DFT results

r²SCAN run on CaNi5As3 (Cmcm) finished: absorption of a small sphere in water (400 to 700 nm) = 24 μm²/μm³, absorption of a small sphere in water (700 to 1350 nm) = 5.7 μm²/μm³
r²SCAN run on LiEuTiO4 (Pbcm), 151Eu Mössbauer spectrum finished: isomer shift against EuF3 (Eu) = 1.1 mm/s